Calculated properties

[r²SCAN+rVV10] wurtzite-phase Al₀.₆₇Sc₀.₃₃N(0001) layer between two molybdenum (110) contacts held at the same potential, 8 cation planes thick, ordered alloy with zigzag chains of the rarer cation, bcc Mo strained to fit the film, abrupt single-domain model, with 2/3 N added for each outermost cation at its top interface, polarized toward the top interface, at the interface that the polarization points away from (remark: not checked against measurements): areal density of Sc(film)–Mo(electrode) contacts = 15.7 per nm², minimum Sc(film)–Mo(electrode) interatomic distance d_min = 2.75 Å, mean contact distance d(Sc_film–Mo_electrode) = 3.29 Å
[RPBE ΔSCF on r²SCAN+rVV10 geometries] 0.25 ML O(hcp)/Ru(0001)-(2×2), surface Ru atom (bonded to 9 Ru, and to Si of the adsorbate; 1.2 Å below the adsorbate-free surface's top heavy atom) beside reacted SiI4 (split into ISi (on O and Ru) and 3 × I (on Ru)), coverage = 0.99/nm2 (remark: its lab check passed, but had no case like this; other products may be lower): binding energy Eb of the ruthenium 3d5/2 level with respect to the Fermi energy after calibration to one experimental line = 279.77 eV, XPS chemical shift of Ru 3d5/2 from the substrate component = -0.22 eV
[HSE06] Ge vacancy near the SiO₂/strained Si₀.₇₅Ge₀.₂₅(001) interface (in-plane lattice parameter of Si), 0.5 Å into the Si0.75Ge0.25 from interface 1, at a site bonded to 1 Ge + 3 Si, Fermi level at the VBM of Si0.75Ge0.25, against Ge (remark: one site in one model; includes a wider rearrangement of the stack; not checked against measurements): formation energy (q = 0) = 0.48 eV
[PBEsol on r²SCAN geometries] hexagonal zinc(II) oxide in P6₃mc, No. 186, substitutional Hg on the Zn site at the (112̄0) prismatic stacking fault, shift vector 1/2[11̄01], supercell charge 0 (remark: not checked against measurements): E_seg at the site nearest the fault plane, negative for binding = -0.318 eV
[r²SCAN+rVV10 on r²SCAN geometries] one La interstitial in hydrogenated amorphous silicon carbide, a-SiC:H, at 42% H, mean of per-cell minimum-energy sites (remark: not checked against measurements; the glass is a bond-switching model; charge or spin leaves the guest in some cells): (0/1+) defect level above the top of the valence band = 1.96 eV
[RPBE//rev-vdW-DF2] cyclo[CCCHCHCH] adsorbate on the Al-terminated (110) surface of Al₃Ta (remark: the same calculation in rev-vdW-DF2 missed its lab check): E_f (vs. CH₄(g), H₂(g)) = 7.65 eV
[CCSD(T)//PBE0-D3(BJ)] gas-phase reaction PbF → Pb + F (remark: spin-orbit coupling is treated only roughly): reaction enthalpy for bond cleavage at 298 K = 383.7 kJ mol⁻¹
[B2GP-PLYP-D3(BJ)//ωB97X-D3(BJ)] the gas-phase ion-pair formation e⁻ + InH3(NCMe) → InH3⁻ + MeCN⁺ + e⁻, NCMe: acetonitrile (remark: not checked against measurements): thermochemical threshold Eth(0 K) = 12.15 eV
[transition-state theory on rev-vdW-DF2//r²SCAN+rVV10] adsorbate-free Si(001)-(2×1), reaction Sn (second layer) + Si (top layer) → Sn (top layer) + Si (second layer) (direct exchange between the top two layers; the two bonded atoms swap places directly, with no adatom or vacancy to help), 2.36 nm² surface cell (remark: not checked against measurements; a bare dimer is flat rather than buckled in some state; its electronic state is in doubt): log10(k/s⁻¹) at 400 °C = 7.1, log10(k/s⁻¹) at 600 °C = 8.6, log10(k/s⁻¹) at 800 °C = 9.5, log10(k/s⁻¹) at 1000 °C = 10.1
[harmonic transition-state theory on optB88-vdW//rev-vdW-DF2] decomposition of chemisorbed or physisorbed Al(CH₂CHCH₂)I₂ to surface-bound Al(CH₂CHCH₂)I and I on Al/Ir-terminated IrAl(110) (remark: the same calculation in rev-vdW-DF2 missed its lab check on barriers): log10 of the forward rate coefficient in s⁻¹ at 200 °C = 10.0, log10 of the forward rate coefficient in s⁻¹ at 300 °C = 10.4, log10 of the forward rate coefficient in s⁻¹ at 400 °C = 10.6, lg(k_rev/s⁻¹) at 300 °C, site-normalised, unit coverages = 10.3, log10 of the reactive uptake coefficient per gas-surface collision at T = 300 °C = 0.0
[r²SCAN+rVV10] Pca2_1 ZrO₂ (111) slab in vacuum (4 cation layers), polar c axis, F⁻ adsorption on the positive face and F-for-O substitution on the negative face, 1 of each per 46 Å² surface cell (remark: not checked against measurements): average bond length of 4-fold coordinated O at the negative polar surface = 2.19 Å, mean atoms-in-molecules (AIM) charge per O atom bonded to 4 cations at the negative (P−) polar face = -1.34 e
[r²SCAN-D4//ωB97X-D3(BJ)] gas-phase dissociative ionization e⁻ + GaF3(NCMe) → GaF2(NCMe)⁺ + F + 2 e⁻, NCMe: acetonitrile (remark: not checked against measurements): thermochemical threshold Eth(0 K) = 12.36 eV
[RPBE//r²SCAN+rVV10] In₂O₃ (bixbyite), (111) surface, no adsorbates, reaction In(CH3COO)2* + CH3COOH(g) → In(CH3COO)3* + H* (on O) at a top In atom (originally bonded to 5 O), 1.78 nm² surface cell (remark: not checked against measurements; a state may be metastable): reaction energy of ligand uptake = -0.87 eV
[DD-PBE0 on HSE06 geometries] zincblende Si₀.₅Ge₀.₅ in F4̄3m, No. 216, Fe interstitial defect, an ordered alloy, charge 0, spin 1, about Td symmetry, nucleus: Si with 4 Ge at 2.40 Å, 6.05 Å from the atom with the most spin, mean of 12 alike (remark: the isotropic part lacks core polarization): ²⁹Si Fermi contact term = 0.62 MHz, anisotropic HF interaction constant b for ²⁹Si (defined by A∥ = a + 2b) = 0.00 MHz
[LAK on r²SCAN geometries] reduced-density amorphous InGaZnO₄ (ρ = 4.75 g cm⁻³), In atom (neighbours O at 2.09, 2.11, 2.14, 2.14 and 2.29 Å; nearest metal Ga at 3.08 Å; 3.05 Å from the defect) at an O vacancy holding two H (charge +1; as H2; the missing O was bonded to 1 Ga and 2 Zn; nearest metals Ga at 1.8 Å, Zn at 2.6 Å, Zn at 2.8 Å, In at 3.1 Å and Ga at 3.7 Å) (remark: not checked against measurements; a learned potential made the glass; the structure isn't a minimum in HSE06; the isotropic part lacks core polarization; this form is never the stable one in HSE06): isotropic hyperfine parameter a for In-115 = -33.1 MHz, ¹¹⁵In hyperfine coupling tensor principal component (smallest in magnitude) = -30.6 MHz, principal hyperfine parameter Aii of ¹¹⁵In (second largest in magnitude) = -33.4 MHz, largest-magnitude eigenvalue of the In-115 hyperfine matrix = -35.3 MHz
[PBEsol ΔSCF on r²SCAN+rVV10 geometries] clean W(110) surface, O atom (in Cl3MoO; bonded to Mo, and to W of the surface) of the adsorbed product of the step MoOCl4 → MoOCl3* + Cl*, coverage = 0.88/nm2 (remark: its lab check passed, but had no case like this; not fully relaxed in its magnetic state; the product may have lower forms): binding energy Eb of the oxygen 1s level with respect to the Fermi energy after calibration to one experimental line = 530.18 eV
[ωB97M-V//ωB97X-D3(BJ)] gaseous MgH(NH2), name: amidohydridomagnesium (remark: not checked against measurements; the ion is at best metastable): AEA = -0.01 eV, VDE of the anion = 0.50 eV
[rev-vdW-DF2] an adlayer of dmap on Si-terminated NiSi2(111), 1.15 nm² cell, dmap: 1-dimethylamino-2-propoxide (remark: the surface itself rearranges; a forced packing, past saturation): work function at an adsorbate density of 6.1 nm⁻² = 2.96 eV, average QTAIM (Bader) charge per adsorbate at 6.1 nm⁻² = -0.83 e
[ωB97M-V/SMD//B3LYP-D4 with 12 explicit outer waters] complexation equilibrium [Pt(H₂O)₄]²⁺ + C₃H₂O₄²⁻ ⇌ [Pt(C₃H₂O₄)(H₂O)₂] + 2 H₂O in water, ligand, in any protonation state: malonate (remark: this method missed its lab check; the method's mean absolute error on like measurements is 1.8 log units): log10 of the stability constant at 25 °C = 9.9, ΔrG⦵(25 °C) = -56.3 kJ mol⁻¹
[transition-state theory on r²SCAN+rVV10 with RPBE's prefactor] single Mo adatom at a type-A step edge (square microfacet) of Co(0001) (remark: this method missed its lab check on barriers; functionals disagree on its spin): hopping rate per path for step descent at 25 °C = 1300 s⁻¹, hopping rate per path for step descent at 100 °C = 110000 s⁻¹, hopping rate per path for step descent at 250 °C = 1.6e+07 s⁻¹, hopping rate per path for step descent at 400 °C = 2.7e+08 s⁻¹
[rev-vdW-DF2] bare Cu(100), ordered monolayer of the phosphonic acid C11H25O3P (R-PO(OH)2 → RPO3H* + ½ H2, R = undecyl), 3.94 molecules per nm², 1 per cell (remark: this kind of calculation missed its lab check): SAM thickness (uncoated surface's top atom to molecules' top atom, H atoms excluded) = 13.0 Å
[PBE0-D3(BJ)] gaseous InH2Ph: In-L bond length (L bound through H) = 1.727 Å, In-L bond length (L bound through C) = 2.140 Å, IAO atomic charge at the In center = 0.66 e, net Bader charge on the In center = 1.16 e
[binary-encounter-Bethe (BEB) theory on Hartree-Fock orbitals with an ωB97M-V threshold] gaseous MgFCl, name: chlorofluoromagnesium (remark: not checked against measurements): maximum of the total ionization cross section σ_ion(E) for electron collisions = 6.44 Å², electron kinetic energy at the ionisation cross-section peak (E_peak) = 74 eV
[HSE06 (relaxed in HSE06)] H interstitial in amorphous In-Ga-Zn-O (In:Ga:Zn = 3:1:2), averaged across sites (remark: a learned potential made the glass; not checked against measurements): minimum single-hop proton migration barrier to another O, q = +1 = 0.70 eV
[PBEsol on r²SCAN geometries] cubic gallium(III) arsenide in F4̄3m, No. 216, ISF lying in the (111) plane, 2% biaxial compressive strain in the plane: −eΔφ across the fault, going toward the cation face (φ = electrostatic potential) = -0.013 eV
[HSE06-D3(BJ)//r²SCAN+rVV10] silicon (100)-(2×1) with a single chlorine on each dimer atom, etch step (*Si)2SiCl2 + Cl(g) → (*Si)SiCl3 + *Si• (Cl• breaking the Si-Si back bond; once the site has reacted with 1 Cl2), 1.18 nm² surface cell (remark: this method missed its lab check on barriers; includes the strain of a crowded layer; semilocal DFT tends to lower or remove radicals' barriers; the path was followed in a higher electronic state; the saddle may be that of another motion; without the halogen atom's spin-orbit coupling): transition-state energy relative to the separated reactants = -0.19 eV
[optB88-vdW//rev-vdW-DF2] (100) facet of HfN, Hf/N-terminated, with adsorbed CN, surface cell area 1.03 nm² (remark: not checked against measurements; the surface itself rearranges): adlayer formation energy per adsorbate at 7.8 nm⁻², from CH₄(g), NH₃(g) and H₂(g) = 1.66 eV
[transition-state theory with Eckart tunneling on PW6B95-D3(BJ)//ωB97X-D3(BJ)] silylation channel of the gas-phase In(CH₃)₃ + SiH₂Cl₂ reaction leading to In(SiHCl₂)(CH₃)₂ + CH₄ (remark: not checked against measurements): log10 of the high-pressure-limit rate constant (cm³ molecule⁻¹ s⁻¹) at 100 °C = -33.0, log10 of the high-pressure-limit rate constant (cm³ molecule⁻¹ s⁻¹) at 200 °C = -29.3, log10 of the high-pressure-limit rate constant (cm³ molecule⁻¹ s⁻¹) at 300 °C = -26.8, log10 of the high-pressure-limit rate constant (cm³ molecule⁻¹ s⁻¹) at 400 °C = -25.0
[PBEsol] tetragonal copper dialuminide in I4/mcm, No. 140, H atoms dispersed at random in the lattice interstices, 6.2 defects per 100 lattice sites: typical nearest-neighbor distance d(H–H) = 4.18 Å, typical nearest-neighbor distance from H to Cu = 3.18 Å, typical nearest-neighbor distance from H to Al = 1.67 Å, typical nearest-neighbor distance d(Cu–Cu) = 2.45 Å, typical nearest-neighbor distance from Cu to Al = 2.50 Å, typical nearest-neighbor distance d(Al–Al) = 2.72 Å
[rev-vdW-DF2] reaction SiH3Cl* → SiH2Cl* + H* on Si-terminated CoSi2(111) precovered with 5.4 SiCl per nm², surface cell area 1.12 nm² (remark: DFT didn't follow the whole path): Si–H distance in the transition state, breaking bond = 1.65 Å, transition-state imaginary-mode wavenumber with immobile slab atoms, sign dropped = 164 1/cm, net adsorbate charge at the transition state from Bader analysis = -0.26 e, ΔZPE‡ (forward) = -0.03 eV
[RPBE + transition-state theory with r²SCAN vibrations] aluminum vacancy on the Al/Rh-terminated (211) face of RhAl in the CsCl structure, ideal bulk-truncated surface (remark: the same calculation in r2SCAN missed its lab check on pure metals' adatoms; this ideal face wouldn't be stable in equilibrium): decimal logarithm of the defect diffusivity in cm²/s for surface migration along [011̄] at 300 °C = -15.5, log10 of the mass-transfer surface diffusivity δs·Ds in cm^3/s along [011̄] at 100 °C, stoichiometric composition = -44.2, log10 of the mass-transfer surface diffusivity δs·Ds in cm^3/s along [011̄] at 300 °C, stoichiometric composition = -31.9, log10 of the mass-transfer surface diffusivity δs·Ds in cm^3/s along [011̄] at 400 °C, stoichiometric composition = -28.6
[ωB97M-V/SMD//B3LYP-D4] cleavage of the Ge–O bond by H₃PO₄ in water for the GeF₃-OSiH₃ cluster model of oxidized SiGe, microsolvated by 3 extra waters, 1 mol/L etchant, associative route (remark: this method missed its lab check; in ωB97M-V/SMD it lies below a neighboring minimum, so is no barrier from that side): Gibbs free energy change at 25 °C from the isolated reactants to the third transition state (transfer of hydrogen) = -43.9 kJ mol⁻¹